Simulation summary

RPBE ΔSCF on r2SCAN+rVV10 geometries predicts that a surface Pt atom (bonded to 9 Pt, and to As of the adsorbate; 0.1 Å above the adsorbate-free surface's top heavy atom; one of 2 alike) beside reacted AsH3 (split into As (on Pt) and 3 × H (on Pt)) on pristine platinum (111) substrate (θ = 0.94 nm⁻²) (remark: its lab check passed, but had no case like this; other products may be lower) has a Pt 4f7/2 BE (vs. E_F, one-point calibration to experiment) of 71.33 eV and a ΔE_B(Pt 4f7/2) relative to the substrate line of 0.27 eV.